Q: What does DFT-r2SCAN give for an O atom (bonded to 3 In and 1 Ga; 2.61 Å from the defect) at interstitial H (charge -1; as H on metal; nearest metals Ga at 1.7 Å, In at 2.0 Å, In at 2.4 Å, In at 3.2 Å and Ga at 3.4 Å) in amorphous InGaZnO4 of low density (4.75 g/cm³) (remark: such values missed their lab check; a learned potential made the glass; usually not the lowest form at this charge)?
A: The ¹⁷O quadrupole coupling constant (C_Q) is 1.77 MHz and the electric field gradient asymmetry parameter is 0.80.